First-principles data

- Ti2HfSiC4 (P3m1): PET-OMat-S (machine-learned potential) formation energy -0.2 eV per atom
- ZrHf4N4 (I4/m): PBEsol formation energy -1.7 eV per atom
- Hf2SrCa2O7 (I4/mmm): MACE-MPA-0 (machine-learned potential) formation energy -3.4 eV per atom
- ScSbO4 (P2/c): r2SCAN formation energy -2.6 eV per atom
- CuAgYSi2 (I-4m2): HSE06 formation energy -0.5 eV per atom
- GaInTeS2 (Cmc2_1): r²SCAN+D3(BJ) formation energy -0.7 eV per atom
- ReWS3Se (P3m1): PET-OMat-S (machine-learned potential) (remark: doubtful: it includes the strain energy of another functional's geometry) formation energy -0.5 eV per atom
- MgSnSe2 (P6_3mc): r²SCAN+rVV10 formation energy -0.8 eV per atom
- Al5N2As3 (I-4m2): LDA (remark: doubtful: it includes the strain energy of another functional's geometry) formation energy -0.7 eV per atom
- Zr2PtPd (Amm2): optB88-vdW (remark: doubtful: it includes the strain energy of another functional's geometry) formation energy -0.9 eV per atom
- VWSiN (Pmm2): PET-MAD-S 1.6 (machine-learned potential) formation energy -0.3 eV per atom
- Ag8Pt (I4/mmm): PBEsol formation energy 0.0 eV per atom